compound & space group & functional & formation energy [eV per atom] \\
\hline
CSiGe2 & R3m & DFT (PBE) & 0.5 \\